We ran PW6B95-D3(BJ)//ωB97X-D3(BJ) on the protonolysis reaction NbF5 + CH3C(O)OH → Nb(CH3C(O)O)F4 + HF in the gas phase (remark: the same calculation in ωB97M-V missed its lab check on transition metals' reaction enthalpies) and found that its ΔH_rxn at 298 K is -4.6 kJ/mol.

When a Si atom (in C3H9Si; bonded to 3 C, and to O of the surface) of reacted SiMe3Cl (split into C3H9Si (on O) and Cl (on Pt)) on Pt(111), with a quarter layer of O in fcc hollows (2×2) (coverage 0.94 per nm²) is calculated with r2SCAN ΔSCF on r2SCAN+rVV10 geometries (remark: not checked against measurements; other products may be lower), the work-function-corrected Si 2p3/2 BE shift (adsorbate-free surface Φ added) relative to Si bonded to 3 C and Cl in gas-phase TMSCl is -1.07 eV, the initial-state part of the Si 2p3/2 shift (relative to Si bonded to 3 C and Cl in gaseous SiMe3Cl, after adding the adsorbate-free surface's work function) is 0.69 eV and the final-state (screening) part of the Si 2p3/2 shift (relative to Si bonded to 3 C and Cl in gaseous SiMe3Cl, after adding the adsorbate-free surface's work function) is -1.76 eV.